Li10Tl2S7 [R3m]; r2SCAN+rVV10; density: 3.41 g/cm³; E$_{hull}$ (compound itself excluded from the hull): 21 meV per atom; cohesive energy (E$_{coh}$): 3.48 eV per atom